{"formula": "ordered NaBeAs₀.₂₅P₀.₇₅", "sg": "P6̄m2", "case": "temperature: 300", "xc": "Boltzmann equation in PET-MAD, on a structure that the potential relaxed and DFT didn't", "proportion of lattice thermal conductivity due to interband phonon tunnelling at 300 K (Boltzmann transport, machine-learned interatomic potential) [%]": 1, "relative contribution of four-phonon processes to the scattering of heat-carrying modes at 300 K, from the Boltzmann transport equation with a machine-learned potential [%]": 20, "phonon MFP at 50% of cumulative κL at 300 K from the Boltzmann transport equation with an MLIP [nm]": 20.4}
{"formula": "As₄OS₄", "sg": "C2/c", "xc": "r²SCAN+rVV10", "cell volume per atom [A^3/atom]": 24.5}
{"formula": "Li2ZnSe2", "sg": "P3m1", "xc": "r2SCAN meta-GGA", "calculated Eg (direct) [eV]": 2.05}
{"formula": "SrBr2", "sg": "Pnma", "xc": "r²SCAN+rVV10", "lattice thermal conductivity along the least conductive direction at 300 K (BTE, r2SCAN) [W/(m K)]": 1.35, "wave-like tunneling fraction of the lattice thermal conductivity at 300 K from r2SCAN with van der Waals corrections [%]": 7, "r2SCAN+vdW average phonon linewidth-to-frequency ratio at 300 K [%]": 2.7, "max-to-min anisotropy ratio of the phonon thermal conductivity at 300 K from r²SCAN BTE calculations": 1.28, "r2SCAN BTE mean free path Λ50 at 50% thermal conductivity accumulation at 300 K [nm]": 22.2, "Tr(κL)/3 of the isotopically pure material at 300 K (BTE, r2SCAN functional) [W/(m K)]": 1.58}
{"formula": "Ba₈HfO₂₄Sn₇", "sg": "R3̄m", "xc": "r2SCAN meta-GGA", "CBM effective mass [m_0]": 0.28}
{"formula": "Pd₃S₄Yb", "sg": "Pm3̄n", "xc": "r2SCAN meta-GGA", "remark": "the magnetic order is undecided", "net magnetic moment μ [Bohr magnetons per atom]": 0.05}
{"formula": "Cl₅InSn₂", "sg": "P2₁/c", "case": "gap: HSE06, wavelength: 589, thickness: 500", "xc": "an independent-particle absorption spectrum (r²SCAN+rVV10, shifted to HSE06's gap)", "calculated offset of the absorption edge above Eg [eV]": 0.20, "index of refraction n for 589 nm light": 2.36, "optical anisotropy Δn (589 nm)": 0.073}
{"formula": "KBC7", "sg": "P-6m2", "xc": "r2SCAN meta-GGA", "density ρ [g/cm^3]": 1.89, "signed distance to the hull of all other phases (positive above) [meV/atom]": -58, "cohesive energy Ec [eV per atom]": 6.83}
{"formula": "BeBiLi", "sg": "Pnma", "xc": "r²SCAN+rVV10", "E_form [eV per atom]": -0.07}
{"formula": "Ca₃PbS₄", "sg": "Pmmm", "xc": "r2SCAN meta-GGA", "CBM effective mass [m_0]": 0.52}
{"formula": "Be₃Pd₂Y", "sg": "P6/mmm", "xc": "r2SCAN meta-GGA", "E_form [eV per atom]": -0.49}
{"formula": "As₂Ba₄Ge₃Li₃", "sg": "Pmm2", "xc": "r2SCAN meta-GGA", "current spin polarisation (positive for majority spin) [%]": 0.0, "ħω_p (minimum over directions) [eV]": 0.26, "ħω_p (largest principal component) [eV]": 1.91, "ρλ product [10⁻¹⁶ Ω m²]": 79.3, "ρλ along the best axis [10⁻¹⁶ Ω m²]": 48.8, "root mean square Fermi velocity [10⁵ m/s]": 3.25}